r2SCAN+rVV10 with HSE06 band edges run on Ca5 Mg1 Te6 in C2/m, Ca-on-Mg antisite defect, optimal growth conditions for forming the defect (remark: Its formation energy is below zero at every Fermi level, so either the crystal takes up this defect in bulk, or a competing phase that would limit it isn't listed) finished: formation energy with Fermi level at valence band top (charge 0) = -0.20 eV
r2SCAN with HSE06 band edges run on La1 O12 Y7 in C2/c, Zr-on-Y substitution, 4b lattice site, (x, y, z) = (0, 0.5, 0), growth limit where this defect forms most easily (remark: further charges may be stable) finished: formation energy with Fermi level in mid gap = -1.21 eV
r2SCAN+rVV10 with HSE06 band edges run on chalcopyrite ZnSiSb2, Sb-on-Zn antisite defect, optimal growth conditions for forming the defect (remark: further charges may be stable) finished: formation energy with Fermi level at valence band top (charge +3) = 1.75 eV, formation energy with Fermi level at valence band top (charge +2) = 1.57 eV, formation energy with Fermi level at valence band top (charge +1) = 1.72 eV, formation energy with Fermi level at valence band top (charge 0) = 2.48 eV, formation energy with Fermi level at valence band top (charge -1) = 3.06 eV, formation energy with Fermi level at valence band top (charge -2) = 4.27 eV
r2SCAN with HSE06 band edges run on cubic KY3F10, K self-interstitial finished: unpaired electrons (charge +1) = 0.00, unpaired electrons (charge 0) = 1